DFT results

According to rSCAN, LaZrN2I in P21/m (at 2 GPa) has a computed VBM–CBM gap of 2.22 eV.
According to HSE06, rhombohedral TlHCl2 in R-3m has a computed VBM–CBM gap of 4.64 eV.
According to r2SCAN, trigonal rubidium lithium iridium iodide Rb2LiIrI6 in P-3m1 has a computed VBM–CBM gap of 1.79 eV.
According to LAK, orthorhombic TaMo intermetallic in Cmmm has a computed VBM–CBM gap of 0.00 eV.
At the mTASK level, ScBiS3 in R3c (-1.6% uniaxial strain along [1-100]) shows a computed VBM–CBM gap of 2.61 eV.
According to HSE06, BaMg2InGa in I4mm has a computed VBM–CBM gap of 0.00 eV.
According to HSE06, hexagonal YZrCu2Ga2 intermetallic in P-6m2 has a computed VBM–CBM gap of 0.00 eV.
According to r2SCAN, orthorhombic ordered Cd0.2Hg0.8Se0.6Te0.4 in Imm2 (ε_biax = +0.8% in the (001) plane) has a computed VBM–CBM gap of 0.00 eV.